Calculated properties

## tetragonal copper metaborate (CuB2O4) (space group I-42d)
DFT-r2SCAN results
modulus of rigidity (G): 114 GPa
Young's modulus of elasticity: 284 GPa

## Ac4Ir2I (space group R-3m)
r²SCAN+D4 results
compression modulus: 35 GPa

## monoclinic BiCuO2 (space group P21/m)
rev-vdW-DF2 results
net spin moment: 0.00 μB/atom

## rhombohedral As2GeTe4(0001) (space group R-3m)
r²SCAN+D4 results
surface formation energy: 0.14 J m-2

## monoclinic FeMnSi2(10-1) (space group P21)
DFT-r2SCAN results
surface formation energy: 1.75 J m-2

## orthorhombic SbSe4Y6 (space group Cmcm)
a learned potential, on slabs that it relaxed and DFT didn't results
average surface energy of the equilibrium crystal shape from slabs relaxed with a machine-learned potential rather than DFT: 0.93 J m-2
area fraction of the dominant facet family in the Wulff shape (MLIP-relaxed slabs, no DFT relaxation): 48 %
Wulff shape flatness (MLIP-relaxed slabs, no DFT relaxation): 1.018
elongation of the Wulff construction from slabs optimized with a machine learning interatomic potential but not with DFT: 1.13
Wulff particle sphericity Ψ (surface slabs relaxed by a machine-learning force field, not DFT): 0.90

## monoclinic Rh2SiSr2 (space group C2/c)
DFT-r2SCAN results
formation energy from the elements: -0.64 eV atom⁻¹

## orthorhombic Ca4SiZn3 (space group Pmm2)
DFT-PBEsol results
net spin moment: 0.00 μB/atom